First-principles data

R-Nb₂O₅, (010)-oriented surface, 9.6 Å film
functional: HSE03
calculated E_gap: 3.42 eV
measured: bulk Nb2O5 (phase not stated): band gap 3.48 eV

rhombohedral RbBrF₂ (R-3m, No. 166), (11-20)-oriented surface, 6.8 Å film
functional: optB88-vdW
calculated E_gap: 2.91 eV

Zr2SSe3 (P-1)
functional: HSE06+D3(BJ)
calculated E_gap: 0.93 eV

orthorhombic PtNa₂S₂ (Cmc2₁, No. 36), (100)-oriented surface, 3.6 Å film
functional: HISS
calculated E_gap: 2.18 eV

monoclinic PtHf₃S₈ (P2/m, No. 10)
functional: LDA
calculated E_gap: 0.91 eV

tetragonal CoCaSi (P4/nmm, No. 129), (100)-oriented surface, 17.4 Å film
functional: HSE06
calculated E_gap: 0.00 eV

orthorhombic Zn₂CuAu (Pmmn, No. 59), (100)-oriented surface, 11.0 Å film
functional: MVS
calculated E_gap: 0.00 eV

tetragonal Cu₂PtCo (P4mm, No. 99)
functional: HSE06
calculated E_gap: 0.00 eV

LaAuZn2 (Cmcm)
functional: HSE06
calculated E_gap: 0.00 eV

AgCuAl3 (I4mm)
functional: HSE06
calculated E_gap: 0.00 eV

Ga4AsP2Bi (P-42m)
functional: GW (G0W0@r2SCAN)
calculated E_gap: 0.55 eV

rhombohedral Ag₃TeS₃F (R3m, No. 160)
functional: TASK
calculated E_gap: 1.89 eV